Simulation summary

When SrCaNiSi<sub>3</sub> in P-62m, #189 is calculated with SevenNet-l3i5 (machine-learned potential), the mixing energy relative to Ca<sub>2</sub>NiSi<sub>3</sub> and Sr<sub>2</sub>NiSi<sub>3</sub> in the P-62m structure is -15.16 meV per atom.
We ran SevenNet-l3i5 (machine-learned potential) on SrCa<sub>5</sub>Ni<sub>3</sub>Si<sub>9</sub> in Amm2, #38 and found that its mixing energy relative to Ca<sub>2</sub>NiSi<sub>3</sub> and Sr<sub>2</sub>NiSi<sub>3</sub> in the P-62m structure is 16.40 meV per atom.